formula	system	method	remark	impurity–vacancy binding energy with a neighboring V_Ta (positive values mean attraction) [eV]	barrier to jump into a neighbouring Ta vacancy [eV]	activation energy of the vacancy hop relative to that of Ta itself (difference in barriers minus vacancy binding) [eV]
Be_Ta in a-Ta75Si25	averaged over the different sites	r2SCAN	not checked against measurements; a learned potential made the glass; sites were chosen for an easy hop of the host's atom	-0.03	0.57	0.12